PBEsol run on Cu2Se2Tl (space group No. 139) finished: bulk modulus B = 46 GPa
PET-OMAD-S (machine-learned potential) run on ordered Na0.25Li0.75Br (space group No. 221) finished: bulk modulus B = 28 GPa
r2SCAN run on vacancy-ordered double perovskite cesium tin(IV) iodide finished: bulk modulus B = 10 GPa
PBE run on AlGeTi3 (space group No. 221) finished: bulk modulus B = 90 GPa
PBEsol run on TiRhAl2 (space group P4/mmm) finished: bulk modulus B = 157 GPa
PBEsol run on aluminum nitride, P = 5 GPa finished: bulk modulus B = 221 GPa [measured: AlN (wurtzite, P63mc) at ambient pressure: bulk modulus 210 GPa (300 K, adiabatic, derived from single-crystal stiffnesses)]
SevenNet-l3i5 (machine-learned potential) run on Co2RuTa (space group No. 123) finished: bulk modulus B = 221 GPa
PBEsol run on lutetium niobate (space group No. 141) finished: bulk modulus B = 143 GPa
PBEsol run on BaSn (space group No. 63) finished: bulk modulus B = 32 GPa
PET-OMat-S (machine-learned potential) run on CoCuMoNi (space group No. 119) finished: bulk modulus B = 213 GPa
PBEsol run on zinc-blende ZnS (space group No. 216), (001) biaxial strain, ε = +2.4% finished: bulk modulus B = 74 GPa [measured: unstrained ZnS (sphalerite, F-43m): bulk modulus 77.1 GPa (298 K, adiabatic, from single-crystal constants)]
PBEsol run on indium nitride, P = 4.5 GPa finished: bulk modulus B = 156 GPa [measured: InN (wurtzite, P63mc) at ambient pressure: bulk modulus 125.5 GPa (X-ray diffraction)]
PET-OMAD-S (machine-learned potential) run on Te2TlY (space group No. 166) finished: bulk modulus B = 35 GPa
PET-OMAD-S (machine-learned potential) run on RbK3Cl4 (space group Pm-3m) finished: bulk modulus B = 18 GPa [measured: K0.75Rb0.25Cl (alloy, rock salt, Fm-3m): bulk modulus 17.32 GPa (300 K, adiabatic, from single-crystal constants, resonance)]
PET-OMAD-S (machine-learned potential) run on CMoW (space group No. 119) finished: bulk modulus B = 286 GPa
PET-OMAD-S (machine-learned potential) run on Al4SbAs3 (space group I-42m) finished: bulk modulus B = 62 GPa
PET-OMat-S+D3(BJ) (machine-learned potential) run on BiCoTi (space group No. 216) finished: bulk modulus B = 136 GPa
PET-OMAD-S (machine-learned potential) run on gallium phosphide finished: bulk modulus B = 78 GPa [measured: bulk modulus 89.3 GPa]
PET-OMAD-S (machine-learned potential) run on AlCuRu (space group No. 216) finished: bulk modulus B = 161 GPa
r2SCAN run on δ′-Al3Li finished: bulk modulus B = 70 GPa
MACE-MPA-0 (machine-learned potential) run on TaTiMo2 (space group P2/m) finished: bulk modulus B = 213 GPa
PET-OMAD-S (machine-learned potential) run on BrO3Rb (space group No. 160) finished: bulk modulus B = 19 GPa
PET-OMAD-S (machine-learned potential) run on BGaP2 (space group No. 115) finished: bulk modulus B = 115 GPa
PBEsol run on AlB2-type yttrium diboride, P = 12 GPa finished: bulk modulus B = 215 GPa